crystal  case  theory  remark  result
bare platinum(111)  aniline adsorbed, 1.07 nm² cell, gas at 10 Pa  transition-state theory on optB88-vdW//r2SCAN+rVV10  not checked against measurements; its electronic state is in doubt  log10 of the equilibrium site occupancy (fraction of sites) by the intact molecule at 250 °C, neglecting reactions 0.0
TiN (100), bare  WF6 adsorbed on a full inhibitor layer of aniline (bound by aniline → C6H6N* + ½ H2; 4.5 per nm²), 1.78 nm² cell, gas at 10 Pa  transition-state theory on rev-vdW-DF2//r2SCAN+rVV10  not checked against measurements; with estimated vibrations  log10 of the equilibrium site occupancy (fraction of sites) by the intact molecule at 400 °C, neglecting reactions -8.9
bare cobalt(0001)  (dimethylamino)trimethylsilane adsorbed, 0.84 nm² cell, gas at 10 Pa  transition-state theory on r2SCAN+rVV10  -  log10 of the equilibrium site occupancy (fraction of sites) by the intact molecule at 250 °C, neglecting reactions -4.3
a-Ta₂O₅ with an OH site density of 4.7 sites/nm²  MoO2Cl2 adsorbed on a full inhibitor layer of acetic acid (bound by AcOH + OH* → C2H3O2* + H2O; 3.9 per nm²), less one molecule per cell,, 1.27 nm² cell, gas at 10 Pa  transition-state theory on optB88-vdW//r2SCAN+rVV10  not checked against measurements; one patch of a glass that a learned potential made; the slab has a lower form; with estimated vibrations  log10 of the equilibrium site occupancy (fraction of sites) by the intact molecule at 400 °C, neglecting reactions -1.7
amorphous Al2O3 with 7.2 OH per nm²  bis(cyclopentadienyl)dihydridomolybdenum adsorbed on a full inhibitor layer of bis(dimethylamino)dimethylsilane (bound by SiMe2(NMe2)2 + H* → SiC4H12N* + C2H7N; 1.8 per nm²), less one molecule per cell,, 1.11 nm² cell, gas at 10 Pa  transition-state theory on r2SCAN+rVV10  not checked against measurements; one patch of a glass that a learned potential made; the slab has a lower form; with estimated vibrations  log10 of the equilibrium site occupancy (fraction of sites) by the intact molecule at 250 °C, neglecting reactions -3.2
a-HfO₂ with an OH site density of 6.7 sites/nm²  1-hexene adsorbed, 1.19 nm² cell, gas at 10 Pa  transition-state theory on rev-vdW-DF2//r2SCAN+rVV10  not checked against measurements; one patch of a glass that a learned potential made  log10 of the equilibrium site occupancy (fraction of sites) by the intact molecule at 250 °C, neglecting reactions -6.6
AlN(0001) fully covered by NH₂ and NH₃ in a 3:1 ratio, one per top Al site  MoCl5 adsorbed, 1.00 nm² cell, gas at 10 Pa  transition-state theory on rev-vdW-DF2//r2SCAN+rVV10  not checked against measurements; includes a surface proton's move; the polar slab has an unscreened field  log10 of the equilibrium site occupancy (fraction of sites) by the intact molecule at 250 °C, neglecting reactions -5.9
bare molybdenum(110)  Mo(C6H6)2 adsorbed on a full inhibitor layer of bis(dimethylamino)dimethylsilane (bound by SiMe2(NMe2)2 → SiC6H17N2* + ½ H2; 2.0 per nm²), less one molecule per cell,, 1.54 nm² cell, gas at 10 Pa  transition-state theory on r2SCAN+rVV10  not checked against measurements; a structure isn't fully relaxed; its electronic state is in doubt; the inhibitors move aside, over an unknown barrier; with estimated vibrations  log10 of the equilibrium site occupancy (fraction of sites) by the intact molecule at 250 °C, neglecting reactions 0.0
a-SiO₂ with an OH site density of 4.1 sites/nm²  triethylaluminium adsorbed on a full inhibitor layer of (dimethylamino)trimethylsilane (bound by SiMe3(NMe2) + H* → SiC3H9* + C2H7N; 2.8 per nm²), 1.45 nm² cell, gas at 10 Pa  transition-state theory on rev-vdW-DF2//r2SCAN+rVV10  not checked against measurements; one patch of a glass that a learned potential made; the slab has a lower form; with estimated vibrations  log10 of the equilibrium site occupancy (fraction of sites) by the intact molecule at 250 °C, neglecting reactions -8.6
bare Cu(111)  Hf(NO3)4 adsorbed on a full inhibitor layer of aniline (bound by aniline → C6H6N* + ½ H2; 5.4 per nm²), less one molecule per cell,, 1.48 nm² cell, gas at 10 Pa  transition-state theory on r2SCAN+rVV10  not checked against measurements; with estimated vibrations  log10 of the equilibrium site occupancy (fraction of sites) by the intact molecule at 250 °C, neglecting reactions -10.3
hydroxylated m-ZrO₂(1̄11) with 4.5 bridging OH/nm²  HfCl4 adsorbed on a full inhibitor layer of aniline (bound by aniline + OH* → C6H6N* + H2O; 2.3 per nm²), less one molecule per cell,, 1.33 nm² cell, gas at 10 Pa  transition-state theory on rev-vdW-DF2//r2SCAN+rVV10  not checked against measurements; with estimated vibrations  log10 of the equilibrium site occupancy (fraction of sites) by the intact molecule at 250 °C, neglecting reactions 0.0
bare ruthenium(0001)  (1-ethyl-1,4-cyclohexadiene)(ethylbenzene)ruthenium adsorbed on a full inhibitor layer of bis(dimethylamino)dimethylsilane (bound by SiMe2(NMe2)2 → SiC6H17N2* + ½ H2; 1.9 per nm²), less one molecule per cell,, 1.57 nm² cell, gas at 10 Pa  transition-state theory on r2SCAN+rVV10  not checked against measurements; with estimated vibrations  log10 of the equilibrium site occupancy (fraction of sites) by the intact molecule at 250 °C, neglecting reactions 0.0